Computed values

HSE06 ΔSCF gives an O atom (bonded to 2 Si at 1.59 to 1.66 Å with an angle of 167°; 2.6 Å from the defect's centre; 0.3 Å into the amorphous Si2N2O from the interface) at an O vacancy (charge 0; 0.1 Å into the Si from the interface) in a stack of Si2N2O film on the Si(001) substrate (remark: atoms' shifts narrowly missed their lab check; one small model of the interface) a change in the same atom's O 1s binding energy on introducing the defect of -0.23 eV.
HSE06 hybrid DFT predicts that a substitutional Bi impurity at the Hf site in monoclinic HfO2 (P2_1/c) (charge 0, spin 1/2, about C1 symmetry, nucleus: O with 3 Hf at 2.15 to 2.22 Å, 1 Bi at 2.26 Å and 1 O at 2.47 Å, 2.26 Å from the atom with the most spin) (remark: this charge is never the stable one) has a p-projected spin magnetization within the atom's PAW sphere of 0.115 electrons.